rock-salt lanthanum arsenide (Fm-3m), (110)-oriented surface, 15.3 Å film / r2SCAN / E_surf 1.22 J m⁻²